Compound & Symmetry & System & Theory & Remark & Result \\
\hline
LaNbPO & P4/nmm, #129 & (100)-oriented surface, film thickness 6.0 Å & PBEsol+DMFT & - & largest lasting moment of a d shell in the paramagnet 0.474 μB; largest instantaneous moment of a d shell 1.772 μB; mass enhancement of the quasiparticles 1.287 \\
Y4Au4Si3Ge & Cm, #8 & - & PET-OMAD-S (machine-learned potential) & - & transverse speed of sound in a polycrystal 2.268 km/s; elastic Debye temperature 278.0 K \\
CoCuAl & F-43m & Zn substituting for Cu, 1 in 8 & rMS-RPBEl & doubtful: it includes the strain energy of another functional's geometry & substitution energy -0.69 eV \\
AuNbS3 & P21/m, #11 & - & HSE06+D3(BJ) & - & computed widest gap near the Fermi level 0.474 eV; computed gap between filled and empty levels 0.474 eV \\
Hf3Ta2NbC6 & P-1, #2 & O_i^{0} defect, cell size N_atoms = 24 & r2SCAN+D3(BJ)-ATM & - & density of states within about 0.4 eV of the Fermi level 0.246 states/eV per atom \\
Ti2CrAg & P4/mmm, #123 & Fe_Cr defect, x_Fe = 12.5% & DFT (r2SCAN) & - & lattice constant a 3.033 Å; lattice constant c 6.693 Å; mean distance from the doped site to its 8 nearest neighbours 2.551 Å; change in volume per atom -0.279 % \\
Ga2NAs & R3m & (11-20) surface, 3.6 Å film & DFT (PBEsol) & - & ionization potential 5.48 eV \\
MnFe3N4 & I-42m & - & r2SCAN+rVV10 & - & density of states within about 0.4 eV of the Fermi level 0.712 states/eV per atom \\
MgPbSn2Te4 & P2/m & Sb substituting for Sn (site 1 of 2), 1 in 8 & DFT (r2SCAN) & doubtful: the k-mesh, or the interpolation on it, may be too coarse & mean distance from the doped site to its 6 nearest neighbours 3.212 Å \\
RhAuIn4 & - & film with its surfaces parallel to the (101) planes, ~7 Å slab cut parallel to {111} of the cubic parent structure, with Al occupying the outermost In sites & DFT (PBEsol) & - & mean distance to the nearest neighbour 2.614 Å; height between the outermost atoms 5.201 Å; distance from a replaced site to the nearest atom of the rest of the film 2.467 Å \\
Au2Ag12In5 & - & film with its surfaces parallel to the (100) planes, about 13 Å thick, orientation given in the ordered crystal's axes, with palladium in place of the outermost indium & hybrid DFT (HSE06) & - & computed band gap 0.00 eV \\
FrRhF6 & R-3, #148 & - & DFT (PBEsol) & - & energy of formation -1.88 eV per atom \\
Hf2SnS5Se & Cm, #8 & two-dimensional crystal, 2 layers thick & HISS & doubtful & electron affinity 5.43 eV \\
Pb5Sn2Se7 & Immm & neutral Se vacancy (site 3 of 4), 28-atom cell & DFT-LDA & - & computed gap between filled and empty levels 0.000 eV \\
Pd6AuSn & P-6m2 & - & DFT (r2SCAN) & - & density of states within about 0.4 eV of the Fermi level 0.894 states/eV per atom \\
Ta3Pd2 & I4/mmm, #139 & - & DFT (PBEsol) & - & elastic constant C33 293.4 GPa; elastic constant C44 107.6 GPa; Poisson's ratio (Hill average) 0.351 \\
TaPd & P4/nmm & (100) surface, 6.6 Å film & rVV10 & - & computed band gap 0.00 eV \\
CoPdNi2 & P3m1, #156 & - & PBEsol+DMFT & - & computed band gap 0.00 eV \\
Y3ZrAs4 & Cmmm, #65 & Bi_As defect (next to 4 Y and 2 Zr), site fraction 1/16 & DFT (PBEsol) & - & density of states within about 0.4 eV of the Fermi level 0.273 states/eV per atom \\
GaAl3As2Sb2 & R3m, #160 & Sb_As^{0} defect (next to 4 Al), relative to the pure elements, supercell of 32 atoms & DFT (r2SCAN) & - & defect formation energy 0.68 eV \\
Li2ZnGeSe4 & Pc, #7 & Sb_Se defect (site 3 of 4), site fraction 1/16 & DFT (PBEsol) & - & net spin moment of the cell 1 μB; largest spin moment on one atom 0.304 μB \\
LaGaAl2O6 & P-1, #2 & - & rMS-RPBEl & doubtful: it includes the strain energy of another functional's geometry & energy of mixing from LaAlO3 and GaAlO3 in the P21/m structure 15.20 meV/atom \\
V5Sn & Cmmm, #65 & - & DFT (r2SCAN) & - & density of states within about 0.2 eV of the Fermi level 0.857 states/eV per atom \\
ordered Hf0.5Ti0.5Si2 & F222, #22 & (110)-oriented surface, film thickness 8.4 Å & DFT (PBEsol) & - & work function 4.17 eV \\
ordered Ba0.5Sr0.125Ca0.375 & P4/mmm, #123 & Na_Sr defect, site fraction 1/4 & hybrid DFT (HSE06) & - & substitution energy -0.09 eV \\
TaMoS2Se2 & P3m1, #156 & I_Se defect (site 1 of 4), site fraction 1/12 & DFT-LDA & - & density of states within about 0.4 eV of the Fermi level 0.461 states/eV per atom \\
Mn2IrCo2NiGa2 & P-4m2, #115 & - & DFT (r2SCAN) & - & density of states within about 0.4 eV of the Fermi level 0.423 states/eV per atom; spin polarisation near the Fermi level 30.29 %; largest spin moment on one atom 3.426 μB \\
Ca2InGaN2 & P4mm, #99 & Cd_Ga defect, site fraction 1/4 & HSE12s & doubtful & density of states within about 0.4 eV of the Fermi level 0.151 states/eV per atom \\
ZrRh2Cu & Fm-3m, #225 & Li_Cu defect, site fraction 1/8 & DFT (PBEsol) & - & substitution energy -0.46 eV \\
Ni2SnSb & P-6m2, #187 & (11-20)-oriented surface, film thickness 9.8 Å & HSE12s & - & computed band gap 0.00 eV \\
Sn3Ge3Se2Te4 & P1, #1 & Se_i^{0} defect, cell size N_atoms = 24 & r2SCAN0 & doubtful: the k-mesh, or the interpolation on it, may be too coarse & computed widest gap near the Fermi level 0.784 eV; computed gap between filled and empty levels 0.784 eV \\
In2CuMnS4 & I-42m & Zn substituting for In, 1 in 8 & DFT (r2SCAN) & doubtful: the cells may differ in a second way, such as a distortion that only some of them made, so their differences needn't come from the stated change & density of states within about 0.4 eV of the Fermi level 0.209 states/eV per atom; spin polarisation near the Fermi level -28.24 %; net spin moment of the cell 19.3 μB \\